Simulation summary

## HfZr$_{4}$TiSi$_{4}$(211) (No. 83)
DFT (r2SCAN) results
E$_{surf}$: 2.0 J m⁻²